According to DFT-r2SCAN, Al at the Ta position in M-type lutetium orthotantalate (site fraction 1/4) (remark: doubtful) has a substitution energy E_sub of 5.53 eV.

At the DFT (LDA) level, Se at the S position (site 4 of 6) in a sheet of Sb3AsS6 (site fraction 1/18) (remark: doubtful: it includes the strain energy of another functional's geometry) shows a substitution energy E_sub of 0.33 eV.

At the vdW-DF-cx level, Ge at the P position (site 2 of 2) in B2PSb in No. 160 (site fraction 1/18) (remark: doubtful: it includes the strain energy of another functional's geometry) shows a substitution energy E_sub of 0.60 eV.

According to r²SCAN+D3(BJ)-ATM, Mo at the Ta position in K4Ta3BiO12 in No. 229 (site fraction 1/6) has a substitution energy E_sub of 3.69 eV.